Computed values

With r2SCAN, we obtain for a (100)-oriented Y₂Pd₂Au surface (P4/mbm) (d_slab = 7.4 Å) a surface energy of 1.32 J/m².
With HSE06, we obtain for a (10-11)-oriented HfTa₂Nb₂ surface (R-3m) (d_slab = 11.7 Å) a computed band gap of 0.00 eV.
With PBEsol, we obtain for an isolated sheet of W₄MoS₆Te₄ (remark: doubtful) an ionization energy of 4.90 eV.
With PET-OMat-S (machine-learned potential), we obtain for a neutral La antisite on the Ga site (12-fold site) in LaAuGa₅ (P4/mmm) (pure-element reservoirs, 28-atom supercell) a formation energy of -1.44 eV.
With PBEsol, we obtain for a (100)-oriented MgTi₂Ga₂ surface (P4/mbm) (d_slab = 10.4 Å) a work function of 3.80 eV.
Calculations on Hf₃Cu₄Si₄ (Immm) with r2SCAN yield a density of states within about 0.4 eV of the Fermi level of 0.365 states/eV per atom.
With PBEsol, we obtain for substitutional In on the Mg site in Mg₂Cd₃HgTe₆ (P-4m2) (1 of 8 replaced) (remark: doubtful) a substitution energy of 1.58 eV.
With LDA, we obtain for the (100) surface of Ba2Sr2P2O (I4/mmm) (4.8 Å film) a computed smallest direct gap of 0.775 eV.
Calculations on a (110)-oriented Mg₈La surface (I4/mmm) (d_slab = 6.8 Å) with HSE06 (remark: doubtful: it includes the strain energy of another functional's geometry) yield a surface energy of 0.73 J/m².
With vdW-DF3-opt1, we obtain for Zr substituting for La in LaRh2Cu4 (I4/mmm) (1 in 4) a density of states within about 0.4 eV of the Fermi level of 0.770 states/eV per atom.
Calculations on a neutral Ca vacancy (site 1 of 2) in Ca₂ZrSnN₄ (P2/m) (pure-element reservoirs, 32-atom supercell) with HSE06 (remark: doubtful: it includes the strain energy of another functional's geometry) yield a formation energy of 6.29 eV.
Calculations on a neutral Al interstitial in MgPtAl (Pnma) (pure-element reservoirs, 24-atom supercell) with vdW-DF-cx (remark: doubtful: it includes the strain energy of another functional's geometry) yield a formation energy of 2.16 eV.
With r2SCAN, we obtain for a neutral Ag vacancy in Mg₂AgO₆I (R3) (supercell of 40 atoms) a mean outward shift of the defect site's first shell of neighbours of -0.038 Å and a largest shift of a host atom of 0.122 Å.
With MACE-MPA-0 (machine-learned potential), we obtain for W₄IrRh₃Ni₁₆ (P-43m) a volume of 12.0 Å³ per atom.
Calculations on substitutional N on the O site (next to 2 V and 1 W) in WVO₄ (I4₁md) (12.5% N-doped) with PBEsol yield a density of states within about 0.4 eV of the Fermi level of 0.395 states/eV per atom.
With r2SCAN, we obtain for substitutional Sb on the As site (next to 6 Os and 3 Zr) in ZrOsAs (P31m) (1 of 9 replaced) a substitution energy of 0.95 eV.
With TASK, we obtain for a neutral Cd vacancy (site 3 of 3) in Cd₃Ga₂GeO₈ (Cm) (supercell of 28 atoms) a net spin moment of the cell of 2.001 μB and a largest spin moment on one atom of 0.567 μB.
With r2SCAN, we obtain for a (100) film of ScCoC2 (about 12 Å thick) a work function of 3.92 eV.
With HSE06, we obtain for a (11-20)-oriented MgYPd₄Sn₂ surface (R-3m) (d_slab = 4.6 Å) (remark: doubtful) a density of states within about 0.2 eV of the Fermi level of 0.463 states/eV per atom.
Calculations on a (001)-oriented film of WMoIrAg (slab thickness of about 10 Å, indexed in the ordered cell, Mo atoms nearest the surface replaced with Ta) with r2SCAN yield a density of states within about 0.2 eV of the Fermi level of 0.599 states/eV per atom.
With r2SCAN-L, we obtain for LiCdI₃ (C2/m) a computed smallest direct gap of 2.936 eV.
With r2SCAN, we obtain for In₃P₂As (I-4m2) a lattice constant a of 4.224 Å, a lattice constant c of 17.92 Å, a density of 5.001 g/cm³, a mean distance to the nearest neighbour of 2.577 Å and a mean distance from As to its 4 nearest neighbours of 2.624 Å.
Calculations on a neutral In vacancy (site 1 of 2) in ScInGaN₃ (C2) (supercell of 36 atoms) with HISS yield a computed widest gap near the Fermi level of 1.934 eV, a computed gap between filled and empty levels of 0.000 eV, a net spin moment of the cell of 3 μB and a largest spin moment on one atom of 0.663 μB.
Calculations on the (11-20) surface plane of cesium hexafluoroplatinate(IV) (P-3m1) (d_slab = 9.3 Å) with HSE03 yield a computed smallest direct gap of 4.124 eV.
With PBEsol, we obtain for a (110)-oriented Sc₂NiAg surface (P4/mmm) (d_slab = 6.7 Å) a work function of 3.47 eV.
Calculations on C substituting for Ge (site 2 of 8) in Ge2Si (P1) (1 in 16) with r2SCAN yield a substitution energy of 1.93 eV.
Calculations on substitutional Sn on the Bi site in a sheet of BiSb₃S₃Te₃ (1 of 4 replaced) with LDA (remark: doubtful) yield a net spin moment of the cell of 0.000 μB and a largest spin moment on one atom of 0.000 μB.
With PBEsol+D3(BJ), we obtain for substitutional N on the O site in CdGeTeO₆ (P312) (1 of 18 replaced) a computed widest gap near the Fermi level of 0.663 eV and a computed gap between filled and empty levels of 0.663 eV.
With TM, we obtain for substitutional Mo on the In site in Pd₃In (Pm-3m) (1 of 8 replaced) a density of states within about 0.4 eV of the Fermi level of 0.622 states/eV per atom.
With HSE06+D3(BJ), we obtain for PtPdSeS₃ (Cm) a computed band gap of 0.82 eV.
With optB86b-vdW, we obtain for a (100)-oriented TiPdNiAu surface (I-4m2) (d_slab = 9.6 Å) (remark: doubtful: it includes the strain energy of another functional's geometry) a surface energy of 2.25 J/m².
Calculations on the (100) surface of Hf2PdSi2 (Immm) (7.6 Å film) with PBEsol yield a surface energy of 2.41 J/m².